SmLiO$_{2}$ (P2$_{1}$/c) / r2SCAN / O a-axis RMS displacement at 298 K: 0.075 Å / b-axis RMS displacement of O at 298 K: 0.075 Å / root-mean-square displacement of oxygen along the c axis at 298 K: 0.081 Å
ordered Ba$_{0.5}$Sr$_{0.5}$AgSF (P4mm) / r2SCAN / root-mean-square displacement of silver along the c axis at 298 K: 0.144 Å / rms displacement of Ag perpendicular to c at 298 K: 0.158 Å / root-mean-square displacement of barium along the c axis at 298 K: 0.099 Å / rms displacement of Ba perpendicular to c at 298 K: 0.089 Å / root-mean-square displacement of strontium along the c axis at 298 K: 0.099 Å / rms displacement of Sr perpendicular to c at 298 K: 0.098 Å
CaTeO$_{4}$ (calcium tellurate) (Pbcn) / r2SCAN / O a-axis RMS displacement at 298 K: 0.094 Å / b-axis RMS displacement of O at 298 K: 0.087 Å / root-mean-square displacement of oxygen along the c axis at 298 K: 0.090 Å
BaHCl (P4/nmm) / r2SCAN / root-mean-square displacement of barium along the c axis at 298 K: 0.113 Å / rms displacement of Ba perpendicular to c at 298 K: 0.099 Å / root-mean-square displacement of hydrogen along the c axis at 298 K: 0.167 Å / rms displacement of H perpendicular to c at 298 K: 0.167 Å / root-mean-square displacement of chlorine along the c axis at 298 K: 0.131 Å / rms displacement of Cl perpendicular to c at 298 K: 0.125 Å
NaBO$_{2}$ (sodium metaborate) (R-3c) / r2SCAN / root-mean-square displacement of sodium along the c axis at 298 K: 0.126 Å / rms displacement of Na perpendicular to c at 298 K: 0.124 Å / root-mean-square displacement of boron along the c axis at 298 K: 0.112 Å / rms displacement of B perpendicular to c at 298 K: 0.091 Å / root-mean-square displacement of oxygen along the c axis at 298 K: 0.144 Å / rms displacement of O perpendicular to c at 298 K: 0.100 Å
Rb$_{6}$IBr$_{5}$ (C2/m) / r2SCAN+rVV10 / Rb a-axis RMS displacement at 298 K: 0.179 Å / b-axis RMS displacement of Rb at 298 K: 0.180 Å / root-mean-square displacement of rubidium along the c axis at 298 K: 0.179 Å / I a-axis RMS displacement at 298 K: 0.177 Å / b-axis RMS displacement of I at 298 K: 0.180 Å / root-mean-square displacement of iodine along the c axis at 298 K: 0.178 Å
Sr2BiInO6 (P21/c) / r2SCAN / In a-axis RMS displacement at 298 K: 0.063 Å / b-axis RMS displacement of In at 298 K: 0.062 Å / root-mean-square displacement of indium along the c axis at 298 K: 0.062 Å / O a-axis RMS displacement at 298 K: 0.091 Å / b-axis RMS displacement of O at 298 K: 0.095 Å / root-mean-square displacement of oxygen along the c axis at 298 K: 0.094 Å
CuInAl4Se8 (C2) / r2SCAN / Al a-axis RMS displacement at 298 K: 0.106 Å / b-axis RMS displacement of Al at 298 K: 0.100 Å / root-mean-square displacement of aluminum along the c axis at 298 K: 0.103 Å / Se a-axis RMS displacement at 298 K: 0.106 Å / b-axis RMS displacement of Se at 298 K: 0.105 Å / root-mean-square displacement of selenium along the c axis at 298 K: 0.103 Å
BeZnS$_{2}$ (R3m) / r2SCAN / root-mean-square displacement of zinc along the c axis at 298 K: 0.091 Å / rms displacement of Zn perpendicular to c at 298 K: 0.095 Å / root-mean-square displacement of beryllium along the c axis at 298 K: 0.091 Å / rms displacement of Be perpendicular to c at 298 K: 0.097 Å / root-mean-square displacement of sulfur along the c axis at 298 K: 0.078 Å / rms displacement of S perpendicular to c at 298 K: 0.082 Å
orthorhombic yttrium(III) fluoride / r2SCAN / Y a-axis RMS displacement at 298 K: 0.064 Å / b-axis RMS displacement of Y at 298 K: 0.061 Å / root-mean-square displacement of yttrium along the c axis at 298 K: 0.073 Å / F a-axis RMS displacement at 298 K: 0.089 Å / b-axis RMS displacement of F at 298 K: 0.089 Å / root-mean-square displacement of fluorine along the c axis at 298 K: 0.094 Å
Fe$_{2}$O$_{5}$P (C2/c) / r2SCAN+U / Fe a-axis RMS displacement at 298 K: 0.072 Å / b-axis RMS displacement of Fe at 298 K: 0.072 Å / root-mean-square displacement of iron along the c axis at 298 K: 0.074 Å / P a-axis RMS displacement at 298 K: 0.060 Å / b-axis RMS displacement of P at 298 K: 0.061 Å / root-mean-square displacement of phosphorus along the c axis at 298 K: 0.065 Å
VScCa$_{2}$O$_{6}$ (P2$_{1}$/c) / r2SCAN / V a-axis RMS displacement at 298 K: 0.071 Å / b-axis RMS displacement of V at 298 K: 0.072 Å / root-mean-square displacement of vanadium along the c axis at 298 K: 0.070 Å / O a-axis RMS displacement at 298 K: 0.080 Å / b-axis RMS displacement of O at 298 K: 0.081 Å / root-mean-square displacement of oxygen along the c axis at 298 K: 0.081 Å
LiMnAsO4 (Pnma) / r2SCAN+U / Li a-axis RMS displacement at 298 K: 0.177 Å / b-axis RMS displacement of Li at 298 K: 0.141 Å / root-mean-square displacement of lithium along the c axis at 298 K: 0.128 Å / Mn a-axis RMS displacement at 298 K: 0.081 Å / b-axis RMS displacement of Mn at 298 K: 0.084 Å / root-mean-square displacement of manganese along the c axis at 298 K: 0.089 Å
V$_{5}$Ge$_{3}$B (P6$_{3}$/mcm) / r2SCAN / root-mean-square displacement of vanadium along the c axis at 298 K: 0.060 Å / rms displacement of V perpendicular to c at 298 K: 0.059 Å / root-mean-square displacement of germanium along the c axis at 298 K: 0.065 Å / rms displacement of Ge perpendicular to c at 298 K: 0.057 Å / root-mean-square displacement of boron along the c axis at 298 K: 0.091 Å / rms displacement of B perpendicular to c at 298 K: 0.067 Å
Al$_{3}$Y$_{2}$Si$_{2}$ (C2/m) / r2SCAN / Y a-axis RMS displacement at 298 K: 0.062 Å / b-axis RMS displacement of Y at 298 K: 0.067 Å / root-mean-square displacement of yttrium along the c axis at 298 K: 0.071 Å / Al a-axis RMS displacement at 298 K: 0.105 Å / b-axis RMS displacement of Al at 298 K: 0.083 Å / root-mean-square displacement of aluminum along the c axis at 298 K: 0.087 Å
Al$_{4}$CaTe$_{7}$ (Pmn2$_{1}$) / r2SCAN+rVV10 / Te a-axis RMS displacement at 298 K: 0.118 Å / b-axis RMS displacement of Te at 298 K: 0.133 Å / root-mean-square displacement of tellurium along the c axis at 298 K: 0.126 Å
La$_{4}$O$_{4}$Se$_{2}$S (Amm2) / r2SCAN / Se a-axis RMS displacement at 298 K: 0.141 Å / b-axis RMS displacement of Se at 298 K: 0.089 Å / root-mean-square displacement of selenium along the c axis at 298 K: 0.093 Å / S a-axis RMS displacement at 298 K: 0.121 Å / b-axis RMS displacement of S at 298 K: 0.110 Å / root-mean-square displacement of sulfur along the c axis at 298 K: 0.101 Å
K$_{3}$TbP$_{2}$O$_{8}$ (P2$_{1}$/m) / r2SCAN / K a-axis RMS displacement at 298 K: 0.110 Å / b-axis RMS displacement of K at 298 K: 0.123 Å / root-mean-square displacement of potassium along the c axis at 298 K: 0.107 Å / Tb a-axis RMS displacement at 298 K: 0.078 Å / b-axis RMS displacement of Tb at 298 K: 0.080 Å / root-mean-square displacement of terbium along the c axis at 298 K: 0.074 Å
P$_{2}$S$_{7}$ (P2$_{1}$/c) / r2SCAN+rVV10 / P a-axis RMS displacement at 298 K: 0.136 Å / b-axis RMS displacement of P at 298 K: 0.152 Å / root-mean-square displacement of phosphorus along the c axis at 298 K: 0.161 Å / S a-axis RMS displacement at 298 K: 0.158 Å / b-axis RMS displacement of S at 298 K: 0.174 Å / root-mean-square displacement of sulfur along the c axis at 298 K: 0.188 Å
SrTi2O5 (Cmcm) / r2SCAN / O a-axis RMS displacement at 298 K: 0.089 Å / b-axis RMS displacement of O at 298 K: 0.088 Å / root-mean-square displacement of oxygen along the c axis at 298 K: 0.089 Å
M-dysprosium orthoniobate / r2SCAN / Dy a-axis RMS displacement at 298 K: 0.065 Å / b-axis RMS displacement of Dy at 298 K: 0.064 Å / root-mean-square displacement of dysprosium along the c axis at 298 K: 0.067 Å / Nb a-axis RMS displacement at 298 K: 0.062 Å / b-axis RMS displacement of Nb at 298 K: 0.068 Å / root-mean-square displacement of niobium along the c axis at 298 K: 0.058 Å
B2 Ba1 Mg1 O5 (P2_1/c, #14) / r2SCAN / B a-axis RMS displacement at 298 K: 0.101 Å / b-axis RMS displacement of B at 298 K: 0.078 Å / root-mean-square displacement of boron along the c axis at 298 K: 0.077 Å / O a-axis RMS displacement at 298 K: 0.128 Å / b-axis RMS displacement of O at 298 K: 0.087 Å / root-mean-square displacement of oxygen along the c axis at 298 K: 0.091 Å
BaNdGaO4 (P212121) / r2SCAN / Ga a-axis RMS displacement at 298 K: 0.066 Å / b-axis RMS displacement of Ga at 298 K: 0.073 Å / root-mean-square displacement of gallium along the c axis at 298 K: 0.063 Å / O a-axis RMS displacement at 298 K: 0.092 Å / b-axis RMS displacement of O at 298 K: 0.097 Å / root-mean-square displacement of oxygen along the c axis at 298 K: 0.092 Å
MgTeO4 (P21/c) / r2SCAN / Mg a-axis RMS displacement at 298 K: 0.074 Å / b-axis RMS displacement of Mg at 298 K: 0.080 Å / root-mean-square displacement of magnesium along the c axis at 298 K: 0.075 Å / Te a-axis RMS displacement at 298 K: 0.052 Å / b-axis RMS displacement of Te at 298 K: 0.051 Å / root-mean-square displacement of tellurium along the c axis at 298 K: 0.049 Å
NiZnAgF$_{6}$ (C2/c) / r2SCAN+U / Ni a-axis RMS displacement at 298 K: 0.084 Å / b-axis RMS displacement of Ni at 298 K: 0.087 Å / root-mean-square displacement of nickel along the c axis at 298 K: 0.100 Å / F a-axis RMS displacement at 298 K: 0.111 Å / b-axis RMS displacement of F at 298 K: 0.115 Å / root-mean-square displacement of fluorine along the c axis at 298 K: 0.123 Å
M-yttrium orthotantalate (C2/c) / r2SCAN / O a-axis RMS displacement at 298 K: 0.078 Å / b-axis RMS displacement of O at 298 K: 0.075 Å / root-mean-square displacement of oxygen along the c axis at 298 K: 0.078 Å
Cs3(B12H12)Br (R-3m) / r2SCAN / root-mean-square displacement of bromine along the c axis at 298 K: 0.172 Å / rms displacement of Br perpendicular to c at 298 K: 0.158 Å
PdBiSbO$_{6}$ (P-31c) / r2SCAN / root-mean-square displacement of bismuth along the c axis at 298 K: 0.075 Å / rms displacement of Bi perpendicular to c at 298 K: 0.077 Å / root-mean-square displacement of palladium along the c axis at 298 K: 0.068 Å / rms displacement of Pd perpendicular to c at 298 K: 0.054 Å / root-mean-square displacement of antimony along the c axis at 298 K: 0.072 Å / rms displacement of Sb perpendicular to c at 298 K: 0.057 Å
MoY$_{2}$O$_{5}$ (Pnma) / r2SCAN+U / Y a-axis RMS displacement at 298 K: 0.061 Å / b-axis RMS displacement of Y at 298 K: 0.056 Å / root-mean-square displacement of yttrium along the c axis at 298 K: 0.060 Å / Mo a-axis RMS displacement at 298 K: 0.049 Å / b-axis RMS displacement of Mo at 298 K: 0.046 Å / root-mean-square displacement of molybdenum along the c axis at 298 K: 0.050 Å
CuFeSb (P4/nmm) / r2SCAN / root-mean-square displacement of iron along the c axis at 298 K: 0.072 Å / rms displacement of Fe perpendicular to c at 298 K: 0.090 Å / root-mean-square displacement of copper along the c axis at 298 K: 0.096 Å / rms displacement of Cu perpendicular to c at 298 K: 0.096 Å / root-mean-square displacement of antimony along the c axis at 298 K: 0.076 Å / rms displacement of Sb perpendicular to c at 298 K: 0.082 Å
Li2VBr4 (Cmmm) / r2SCAN+U / Li a-axis RMS displacement at 298 K: 0.187 Å / b-axis RMS displacement of Li at 298 K: 0.193 Å / root-mean-square displacement of lithium along the c axis at 298 K: 0.179 Å / V a-axis RMS displacement at 298 K: 0.119 Å / b-axis RMS displacement of V at 298 K: 0.112 Å / root-mean-square displacement of vanadium along the c axis at 298 K: 0.108 Å
Sc4SeS5 (C2/m) / r2SCAN / S a-axis RMS displacement at 298 K: 0.098 Å / b-axis RMS displacement of S at 298 K: 0.088 Å / root-mean-square displacement of sulfur along the c axis at 298 K: 0.096 Å